Computed values

Al at the Σ11 (113)[1-10] symmetric tilt grain boundary in fcc Cu, 1.18 solute atoms per nm² / r2SCAN meta-GGA (remark: this method missed its lab check) / most negative segregation energy among the sites, from the most stable site in bulk Cu (negative = attractive) -0.10 eV